We ran HSE06 on an Au_Hf center in m-HfO2 (lowest-energy configuration for each charge state) (remark: not checked against measurements) and found that its relaxation volume (charge +1, Fermi level at the valence band top) is 0.2 Å³, its relaxation volume (charge +1, Fermi level at the conduction band bottom) is 0.3 Å³, its slope of the formation energy with tensile biaxial strain in the (001) plane (charge +1, Fermi level at the valence band top) is 106 meV/% and its slope of the formation energy with tensile strain under uniaxial stress along [100] (charge +1, Fermi level at the valence band top) is 23 meV/%.
We ran PBEsol on a K_i center in quartz (SiO2) [P3221] (at the lowest point of the migration energy curve) (remark: depends on the cell's size; not checked against measurements) and found that its relaxation volume (charge +1, Fermi level at the valence band top) is 32.9 Å³ and its relaxation volume (charge +1, Fermi level at the conduction band bottom) is 45.4 Å³.
We ran r2SCAN on diffusion of interstitial S in cubic Pd [Fm-3m] (highest saddle point along the three-dimensional migration path, S with 4 Pd in its first coordination shell) (remark: run without spin, though r2SCAN would give the crystal moments; rough, from a coarse k-mesh) and found that its relaxation volume is 22.7 Å³.
We ran r2SCAN on diffusion of interstitial S in orthorhombic TiSi2 [Fddd] (at the highest saddle point of the 3D migration path, S with 4 Si and 5 Ti neighbors and host Si off-site, while at the energy minimum S displaces one Si and sits on its site) (remark: rough, from a coarse k-mesh) and found that its relaxation volume is 17.0 Å³.
When a W_Zr center in monoclinic ZrO2 (lowest-energy configuration for each charge state) is calculated with DD-r2SCAN (remark: not checked against measurements), the relaxation volume (charge 0) is -3.2 Å³.
When a C_Si center in orthorhombic ZrSi [Cmcm] is calculated with r2SCAN, the relaxation volume (192-site supercell) is -9.5 Å³, the distance from the defect atom to the nearest Si atom is 2.27 Å, the displacement of the C defect atom from the center of its site is 0.31 Å and the Bader charge of the C defect atom is -1.75 e.
When a Na_i center in ZnO (at the lowest point of the migration energy curve) is calculated with PBEsol (remark: a rival form or path lies close; not checked against measurements), the relaxation volume (charge +1, Fermi level at the valence band top) is 11.1 Å³ and the relaxation volume (charge +1, Fermi level at the conduction band bottom) is 12.7 Å³.
We ran r2SCAN on interstitial Li in beta-Ga2O3 [C2/m] (in the lowest form on its migration path) (remark: not checked against measurements) and found that its relaxation volume (charge +1, Fermi level at the valence band top) is 5.9 Å³ and its relaxation volume (charge +1, Fermi level at the conduction band bottom) is 13.1 Å³.
When a Zr_Mg center in MgO (lowest-energy configuration for each charge state) is calculated with HSE06 (remark: not checked against measurements), the relaxation volume (charge +1, Fermi level at the valence band top) is 9.3 Å³ and the relaxation volume (charge +1, Fermi level at the conduction band bottom) is 19.6 Å³.
We ran r2SCAN on an In_Ta center in body-centered cubic Ta (remark: the same calculation in PBEsol missed its lab check) and found that its relaxation volume is 3.0 Å³, its slope of the formation energy with tensile biaxial strain in the (110) plane is -36 meV/% and its slope of the formation energy with tensile strain under uniaxial stress along [100] is -9 meV/%.
We ran HSE06 on an As_i center in 3C-SiC [F-43m] (at the lowest point of the migration energy curve) (remark: a rival form or path lies close; not checked against measurements) and found that its relaxation volume (charge +1, Fermi level at the valence band top) is 27.5 Å³ and its relaxation volume (charge +1, Fermi level at the conduction band bottom) is 27.1 Å³.
When Si on Al's site next to interstitial H in alpha-Al2O3 [R-3c] (in its lowest form at each charge) is calculated with HSE06 (remark: not checked against measurements), the relaxation volume (charge 0) is 6.4 Å³, the slope of the formation energy with tensile biaxial strain in the (001) plane (charge 0) is -296 meV/%, the slope of the formation energy with tensile strain under uniaxial stress along [100] (charge 0, minimum over orientations) is -208 meV/% and the slope of the formation energy with tensile strain under uniaxial stress along [100] (charge 0, maximum over orientations) is -41 meV/%.
We ran r2SCAN on the V_Al–Cl complex in cubic PtAl2 [Fm-3m] (Cl coordination: 4 Pt + 6 Al) (remark: rough, from a coarse k-mesh) and found that its relaxation volume is 6.9 Å³.
When a Ti_i center in GaAs (lowest-energy configuration for each charge state) is calculated with HSE06, the relaxation volume (charge +1, Fermi level at the valence band top) is 12.5 Å³, the relaxation volume (charge +1, Fermi level at the conduction band bottom) is 31.3 Å³, the slope of the formation energy with tensile biaxial strain in the (001) plane (charge +1, Fermi level at the valence band top) is -65 meV/% and the slope of the formation energy with tensile strain under uniaxial stress along [110] (charge +1, Fermi level at the valence band top) is -32 meV/%.
When an Au_i center in AlN (at the lowest point of the migration energy curve) is calculated with HSE06 (remark: not checked against measurements), the relaxation volume (charge +1, Fermi level at the valence band top) is 19.8 Å³ and the relaxation volume (charge +1, Fermi level at the conduction band bottom) is 26.8 Å³.
When Ag on Cu's site next to a vacancy of Cu in Cu [Fm-3m] (in the lowest form on its migration path) is calculated with RPBE (remark: the same calculation in PBEsol missed its lab check), the relaxation volume is 2.4 Å³.
When an As_Ga center in CuAu-I ordered InGaAs2 [P-4m2] (ordered alloy, ground-state structure in each charge state) is calculated with r2SCAN (remark: not checked against measurements), the relaxation volume (charge +2, Fermi level at the valence band top) is 9.7 Å³, the relaxation volume (charge +2, Fermi level at the conduction band bottom) is 40.5 Å³, the slope of the formation energy with tensile biaxial strain in the (001) plane (charge +2, Fermi level at the valence band top) is -102 meV/% and the slope of the formation energy with tensile strain under uniaxial stress along [100] of the tetragonal cell (charge +2, Fermi level at the valence band top) is -50 meV/%.
When the F_i-F_i associate in Ge (lowest-energy configuration for each charge state) is calculated with HSE06, the relaxation volume (charge 0) is 17.5 Å³, the slope of the formation energy with tensile biaxial strain in the (001) plane (charge 0, minimum over orientations) is -192 meV/%, the slope of the formation energy with tensile biaxial strain in the (001) plane (charge 0, maximum over orientations) is -59 meV/%, the slope of the formation energy with tensile strain under uniaxial stress along [110] (charge 0, minimum over orientations) is -176 meV/% and the slope of the formation energy with tensile strain under uniaxial stress along [110] (charge 0, maximum over orientations) is -8 meV/%.
When a Tc_i center in Si (lowest-energy configuration for each charge state) is calculated with r2SCAN, the relaxation volume (charge -1, Fermi level at the valence band top) is -0.4 Å³, the relaxation volume (charge -1, Fermi level at the conduction band bottom) is 2.4 Å³, the slope of the formation energy with tensile biaxial strain in the (001) plane (charge -1, Fermi level at the valence band top) is 3 meV/% and the slope of the formation energy with tensile strain under uniaxial stress along [110] (charge -1, Fermi level at the valence band top) is 1 meV/%.
When a Ga_Si center in β-Si3N4 [P63/m] (lowest-energy configuration for each charge state) is calculated with DD-r2SCAN (remark: not checked against measurements), the relaxation volume (charge -1, Fermi level at the valence band top) is 6.5 Å³, the relaxation volume (charge -1, Fermi level at the conduction band bottom) is 4.3 Å³, the slope of the formation energy with tensile biaxial strain in the (001) plane (charge -1, Fermi level at the valence band top) is -154 meV/%, the slope of the formation energy with tensile strain under uniaxial stress along [100] (charge -1, Fermi level at the valence band top, minimum over orientations) is -57 meV/% and the slope of the formation energy with tensile strain under uniaxial stress along [100] (charge -1, Fermi level at the valence band top, maximum over orientations) is -24 meV/%.
When a Cl_i center in orthorhombic ZrSi2 [Cmcm] is calculated with r2SCAN (remark: a host atom left its site as it relaxed; another form has nearly the same energy), the relaxation volume (216-site supercell) is 24.3 Å³, the distance from the defect atom to the nearest Zr atom is 2.44 Å and the Bader charge of the Cl defect atom is -0.80 e.
We ran r2SCAN on Sn on C's site next to a vacancy of C in C [Fd-3m] (in the lowest form on its migration path) (remark: depends on the cell's size; this method missed its lab check) and found that its relaxation volume (charge -2, Fermi level at the valence band top) is 11.6 Å³ and its relaxation volume (charge -2, Fermi level at the conduction band bottom) is 9.9 Å³.
We ran DD-r2SCAN on a N_O center in monoclinic HfZrO4 [Pc] (ordered alloy, ground-state structure in each charge state) (remark: not checked against measurements) and found that its relaxation volume (charge +2, Fermi level at the valence band top) is 6.2 Å³ and its relaxation volume (charge +2, Fermi level at the conduction band bottom) is 10.5 Å³.
When diffusion of interstitial Cl in orthorhombic NiSi [Pnma] (at rest Cl takes a site of Si and pushes that atom out, at the highest saddle for diffusion within the (001) plane, Cl next to 6 Ni and 2 Si, host Si displaced off the lattice sites) is calculated with r2SCAN (remark: rough, from a coarse k-mesh), the relaxation volume is 25.1 Å³.
When W on Si's site in CoSi [P213] is calculated with r2SCAN, the relaxation volume (216-site supercell) is 6.8 Å³, the distance from the defect atom to the nearest Co atom is 2.40 Å, the displacement of the W defect atom from the center of its site is 0.07 Å and the Bader charge of the W defect atom is 0.82 e.
When a Fe_Ti center in TiN is calculated with RPBE (remark: not checked against measurements), the relaxation volume is -0.2 Å³, the local moment on the solute is 3.0 μB, the change in the total moment from the defect is 3.3 μB, the slope of the formation energy with tensile biaxial strain in the (001) plane is 5 meV/% and the slope of the formation energy with tensile strain under uniaxial stress along [100] is 2 meV/%.
We ran r2SCAN on diffusion of interstitial S in cubic Mo [Im-3m] (highest saddle point along the three-dimensional migration path, S with 6 Mo in its first coordination shell) (remark: rough, from a coarse k-mesh) and found that its relaxation volume is 18.7 Å³.
When a Ru_Ge center in rutile GeO2 (lowest-energy configuration for each charge state) is calculated with r2SCAN (remark: not checked against measurements), the relaxation volume (charge +1, Fermi level at the valence band top) is 4.6 Å³ and the relaxation volume (charge +1, Fermi level at the conduction band bottom) is 12.9 Å³.
When the Mg_In-V_In associate in c-In2O3 (at the lowest point of the migration energy curve) is calculated with HSE06 (remark: the pair may not be bound; a rival form or path lies close; not checked against measurements), the relaxation volume (charge -4, Fermi level at the valence band top) is 8.8 Å³ and the relaxation volume (charge -4, Fermi level at the conduction band bottom) is -14.9 Å³.
When a Cr_La center in hexagonal La2O3 [P-3m1] (lowest-energy configuration for each charge state) is calculated with HSE06 (remark: not checked against measurements), the relaxation volume (charge -1, Fermi level at the valence band top) is -2.0 Å³ and the relaxation volume (charge -1, Fermi level at the conduction band bottom) is -2.9 Å³.
We ran r2SCAN on Hf on In's site next to interstitial F in InGaZnO4 [P2/m] (with its cations ordered, in its lowest form at each charge) (remark: not checked against measurements) and found that its relaxation volume (charge 0) is 2.4 Å³, its slope of the formation energy with tensile biaxial strain in the (001) plane (charge 0) is -103 meV/% and its slope of the formation energy with tensile strain under uniaxial stress along [100] (charge 0) is -38 meV/%.
When a W_Al center in Al is calculated with r2SCAN (remark: the same calculation in PBEsol missed its lab check), the relaxation volume is -3.0 Å³, the slope of the formation energy with tensile biaxial strain in the (111) plane is 20 meV/% and the slope of the formation energy with tensile strain under uniaxial stress along [100] is 6 meV/%.